DFT results

Calculations on scandium gallium nitride (Sc7GaN8) in Cmmm with r2SCAN+rVV10 (remark: doubtful) yield an electron effective mass of 0.28 m0.